Calculated properties

According to MACE-MPA-0 (machine-learned potential), KNdO2 (potassium neodymium oxide) (space group R-3m) has a mean atomic volume of 18.4 Å³ per atom.
At the SG4 level, ZrTa5B6 (zirconium tantalum boride) (space group C2/m) (biaxially strained by -1% in the (001) plane) shows a mean atomic volume of 12.0 Å³ per atom.
According to r2SCAN meta-GGA, B7N2P5 (space group I-4m2) has a mean atomic volume of 10.0 Å³ per atom.
According to r2SCAN meta-GGA, PdPt2Ni8 (space group C2/m) has a mean atomic volume of 12.0 Å³ per atom.